Calculations on Mn3In2Si (Cmmm) with r2SCAN+rVV10 (remark: doubtful: the cells may differ in a second way, such as a distortion that only some of them made, so their differences needn't come from the stated change) yield a net magnetic moment of 1.5 μB/atom.
With MN15-L, we obtain for CsCl-type cobalt monosilicide (#221) (spin-polarized, FM) a net magnetic moment of 0.4 μB/atom.